At the transition-state theory on optB88-vdW//r2SCAN+rVV10 level, the reaction N-H* + Hf(NMe2)4 → N-Hf(NMe2)3* + HNMe2 (Hf(NMe2)4 = tetrakis(dimethylamido)hafnium) at a full inhibitor layer of trichloro(propyl)silane (bound by Si(nPr)Cl3 + H* → SiC3H7Cl2* + HCl; 2.6 per nm²), less one molecule per cell, on amorphous Si3N4 with 4.3 NH2 and 4.3 NH per nm² (1.16 nm² cell, gas at 10 Pa) (remark: not checked against measurements; its edge-sharing tetrahedra may be unusually reactive; one patch of a glass that a learned potential made; the slab has a lower form; with estimated vibrations) shows a log10 of the site-normalized net reaction rate in s⁻¹ at 150 °C, with competing channels neglected of -11.8, a log10 of the site-normalized net reaction rate in s⁻¹ at 250 °C, with competing channels neglected of -10.9 and a log10 of the site-normalized net reaction rate in s⁻¹ at 350 °C, with competing channels neglected of -10.2.
According to transition-state theory on HSE06-D3(BJ)//r2SCAN+rVV10, the reaction O-H* + MoOCl4 → O-MoOCl3* + HCl at a full inhibitor layer of butylphosphonic acid (bound by BuPO3H2 + OH* → PC4H10O3* + H2O; 3.4 per nm²), less one molecule per cell, on amorphous SiO2 with 4.1 OH per nm² (1.45 nm² cell, gas at 10 Pa) (remark: not checked against measurements; one patch of a glass that a learned potential made; the slab has a lower form; with estimated vibrations) has a log10 of the site-normalized net reaction rate in s⁻¹ at 250 °C, with competing channels neglected of -8.8, a log10 of the site-normalized net reaction rate in s⁻¹ at 400 °C, with competing channels neglected of -6.4 and a log10 of the site-normalized net reaction rate in s⁻¹ at 550 °C, with competing channels neglected of -5.4.
At the transition-state theory on optB88-vdW//r2SCAN+rVV10 level, the reaction Mo(NtBu)2(NMe2)2 → Mo(NtBu)2(NMe2)* + NMe2* (Mo(NtBu)2(NMe2)2 = bis(tert-butylimido)bis(dimethylamido)molybdenum) at a full inhibitor layer of ethanol (bound by EtOH → C2H5O* + ½ H2; 6.7 per nm²) on clean W(110) (1.48 nm² supercell, gas pressure 10 Pa) (remark: not checked against measurements; a higher saddle may lie on the way; a product has no bond to the surface, and might desorb; an unconfirmed saddle; the inhibitors move aside, over an unknown barrier; with estimated vibrations) shows a log10 of the site-normalized net reaction rate in s⁻¹ at 150 °C, with competing channels neglected of -43.8, a log10 of the site-normalized net reaction rate in s⁻¹ at 250 °C, with competing channels neglected of -36.7 and a log10 of the site-normalized net reaction rate in s⁻¹ at 350 °C, with competing channels neglected of -31.8.
At the transition-state theory on r2SCAN+rVV10 level, the reaction MoO2Cl2 → MoO2Cl* + Cl* at a full inhibitor layer of trimethoxy(phenyl)silane (bound by SiPh(OMe)3 → SiC8H11O2* + CH3O*; 1.1 per nm²), less one molecule per cell, on bare TiN(100) slab (1.78 nm² supercell, gas pressure 10 Pa) (remark: not checked against measurements; the product can fall back, so it assumes a further step that takes 1 s; with estimated vibrations) shows a log10 of the site-normalized net reaction rate in s⁻¹ at 250 °C, with competing channels neglected of -2.1, a log10 of the site-normalized net reaction rate in s⁻¹ at 400 °C, with competing channels neglected of -1.4 and a log10 of the site-normalized net reaction rate in s⁻¹ at 550 °C, with competing channels neglected of -1.0.
At the transition-state theory on optB88-vdW//r2SCAN+rVV10 level, the reaction [C4H4N]* + MoCl5 → Cl* + [C4H4N]MoCl4 at a full inhibitor layer of pyrrole (bound by pyrrole + OH* → C4H4N* + H2O; 2.7 per nm²) on amorphous Al2O3 with 7.2 OH per nm² (1.11 nm² cell, gas at 10 Pa) (remark: not checked against measurements; from a constrained structure, not a true saddle; one patch of a glass that a learned potential made; the slab has a lower form; with estimated vibrations) shows a log10 of the site-normalized net reaction rate in s⁻¹ at 250 °C, with competing channels neglected of -5.6, a log10 of the site-normalized net reaction rate in s⁻¹ at 400 °C, with competing channels neglected of -4.9 and a log10 of the site-normalized net reaction rate in s⁻¹ at 550 °C, with competing channels neglected of -4.4.
According to transition-state theory on HSE06-D3(BJ)//r2SCAN+rVV10, the reaction aniline → aniline* (which only swaps a proton with the surface) on amorphous HfO$_2$ film surface with an areal OH density of 6.7/nm² (1.19 nm² supercell, gas pressure 10 Pa) (remark: r2SCAN+rVV10 missed its lab check on sticking probabilities; one patch of a glass that a learned potential made; other bonds change too; the product can fall back, so it assumes a further step that takes 1 s; the saddle may be that of another motion; the step only swaps a proton, and leaves the molecule whole; with estimated vibrations) has a log10 of the site-normalized net reaction rate in s⁻¹ at 150 °C, with competing channels neglected of -0.2, a log10 of the site-normalized net reaction rate in s⁻¹ at 250 °C, with competing channels neglected of 0.1, a log10 of the site-normalized net reaction rate in s⁻¹ at 350 °C, with competing channels neglected of -2.0 and a log10 of the site-normalized net reaction rate in s⁻¹ at 450 °C, with competing channels neglected of -3.7.
According to transition-state theory on r2SCAN+rVV10, the reaction [C4H7O]* + Ru(dmbd)(CO)3 → [C4H7O]Ru(dmbd)(CO)2* + CO (Ru(dmbd)(CO)3 = tricarbonyl(2,3-dimethylbutadiene)ruthenium) at a full inhibitor layer of butanal (bound by butanal → C4H7O* + ½ H2; 3.8 per nm²) on clean Ru(0001) (1.57 nm² supercell, gas pressure 10 Pa) (remark: not checked against measurements; a spectator ligand has slipped on or left its metal; from a constrained structure, not a true saddle; the constraint may raise the top; the products lie above the transition state; with estimated vibrations) has a log10 of the site-normalized net reaction rate in s⁻¹ at 150 °C, with competing channels neglected of -27.5, a log10 of the site-normalized net reaction rate in s⁻¹ at 250 °C, with competing channels neglected of -22.4 and a log10 of the site-normalized net reaction rate in s⁻¹ at 350 °C, with competing channels neglected of -19.0.
According to transition-state theory on r2SCAN+rVV10, the reaction Hf(NMe2)4 → C8H23HfN4* + H* (by C-H scission; Hf(NMe2)4 = tetrakis(dimethylamido)hafnium) at a full inhibitor layer of methanesulfonic acid (bound by MeSO3H → CH3SO3* + ½ H2; 5.4 per nm²) on bare Cu(111) (1.48 nm² cell, gas at 10 Pa) (remark: not checked against measurements; an inhibitor lifts off the surface, over an unknown barrier; an unconfirmed saddle; includes a rearrangement of the surface; the inhibitors move aside, over an unknown barrier; the reference layer relaxed to a lower form; with estimated vibrations) has a log10 of the site-normalized net reaction rate in s⁻¹ at 150 °C, with competing channels neglected of -11.7, a log10 of the site-normalized net reaction rate in s⁻¹ at 250 °C, with competing channels neglected of -10.5 and a log10 of the site-normalized net reaction rate in s⁻¹ at 350 °C, with competing channels neglected of -9.6.